SiH3SiH2 adsorbed on the Si-terminated CoSi2(111) surface precovered with 16.1 Si atoms/nm², in-plane cell area 1.12 nm² by optB88-vdW//rev-vdW-DF2 (remark: the same calculation in rev-vdW-DF2 missed its lab check on clean surfaces; a bond is so stretched that an adsorbate may be little more than its pieces) -> weakening of adsorption relative to the clean surface (positive if weaker) 0.23 eV
unimolecular decomposition of the isolated SiOF(OH) cation to SiOF + OH⁺ by ωB97M-V//ωB97X-D3(BJ) (remark: not checked against measurements) -> dissociation energy at 0 K 7.39 eV
wurtzite GaN with Zn on 6.25% of the cation sites and compensating vacancies on 2.08% of the N sites, stress-free, one quasi-random Ga45Zn3N47 cell by r2SCAN+rVV10 (remark: not checked against measurements) -> open-circuit longitudinal sound velocity along the c axis 7.93 km s⁻¹
IGZO (P2/m), Zn on the Ga site, cation-ordered structure, total magnetic moment 2 μB for q = +1 and 1 μB for q = 0, metastable configuration at q = +1 by r2SCAN (remark: one charge would lose its carrier to a band; depends on the cell's size; such values missed their lab check) -> effective phonon energy ħΩ in charge state +1, along the +1/0 configuration coordinate 24 meV, Franck–Condon relaxation energy in charge state 0 after a vertical transition from charge state +1 0.30 eV, Huang–Rhys factor on the q = 0 potential energy surface, starting from the q = +1 structure 4.9, effective phonon energy ħΩ in charge state 0, along the +1/0 configuration coordinate 30 meV, emission linewidth at 0 K for electron capture by the +1 charge state 0.33 eV
HF-mediated Si–N bond cleavage in the Si(OH)2F-NHSiH3 cluster model of SiN_x in water, explicit solvation by 3 further H2O, 1 mol dm⁻³ etchant, by an associative mechanism by DLPNO-CCSD(T)/CBS//B3LYP-D4 plus ωB97M-V/SMD solvation (remark: this method missed its lab check; ωB97M-V's Si-N barriers are far below those from measured etch rates) -> ΔG‡(25 °C, largest rise from reactants or any earlier minimum) 51.9 kJ/mol, base-10 logarithm of the per-bond Eyring rate in s⁻¹ at 25 °C and an etchant concentration of 1 mol L⁻¹ 3.7
isolated chlorine atom on freestanding graphene with a one-ring, six-atom nanopore whose 6 rim carbons are replaced by nitrogen, TS geometry for crossing the membrane by r2SCAN+rVV10 -> magnetic moment from the integrated net spin density 1.2 Bohr magnetons
SiN(CH3)2 on the Si-terminated PtSi(011) surface (axes b < a < c) by RPBE//rev-vdW-DF2 (remark: the same calculation in rev-vdW-DF2 missed its lab check) -> formation energy ΔE_f with respect to gaseous CH4, NH3, SiH4 and H2 1.99 eV
orthorhombic SrSnO3 (Pnma) by HSE06 on r2SCAN+rVV10 geometries -> calculated electronic band gap 3.63 eV; vs experiment: optical gap = 3.88 eV (298 K, direct allowed transition, undoped, UV-visible absorption)
a-SiCN:H with 39 at.% H (modeled as Si36N22C28H54), one NO molecule, static structure, most stable location in one simulation box, center-to-nearest-atom distance in undisturbed glass: 2.76 Å, shortest contact: N···H 2.49 Å by r2SCAN+rVV10 (remark: the glass is a bond-switching model; the search can miss sites where the gas takes an electron or reacts) -> highest harmonic frequency of the guest (host atoms fixed) 1890 cm-1, 2nd highest harmonic frequency of the guest (host atoms fixed) 230 cm-1, 3rd highest harmonic frequency of the guest (host atoms fixed) 110 cm-1, 4th highest harmonic normal-mode frequency of the gas species with the glass network fixed 80 cm-1, 5th highest harmonic normal-mode frequency of the gas species with the glass network fixed 60 cm-1, 6th highest harmonic normal-mode frequency of the gas species with the glass network fixed 50 cm-1
titanium mononitride (Fm-3m), Al atom occupying a Ti lattice site by optB86b-vdW on r2SCAN geometries (remark: not checked against measurements) -> Al impurity formation energy, referenced to bulk Al and bulk Ti 1.65 eV
the reaction 2 Ru(acac)3(g) + 21/2 [AlH(CH3)2]2(g) → Ru2Al3(s) + 4 AlH2(acac)(g) + 14 Al(CH3)3(g) + 2 Hacac(g) + 11/2 H2(g), Hacac: acetylacetone (enol), acac: acetylacetonate by r2SCAN+rVV10//rev-vdW-DF2 (remark: this method missed its lab check, putting depositions too far uphill) -> E_elec(products) − E_elec(reactants) -2.15 eV, ΔG at 200 °C with each gas at 1 bar -12.61 eV, ΔG at 300 °C with each gas at 1 bar -14.61 eV, ΔG at 400 °C with each gas at 1 bar -16.60 eV
acetylacetone (enol) adsorbed on hydroxylated hexagonal La2O3(0001), with 10.0 OH per nm², coverage 0.83 per nm², intact by r2SCAN+rVV10 (remark: one of several forms of this termination; the surface is metastable, as it has a lower form; at best metastable, as a reacted form is lower in r2SCAN+rVV10; a bond of the surface opens) -> adsorption-induced deformation energy of the surface 2.12 eV, ΔE_def of the adsorbate 2.43 eV, interaction energy of the deformed adsorbate and surface -5.72 eV, change in nonlocal dispersion energy on adsorption -0.58 eV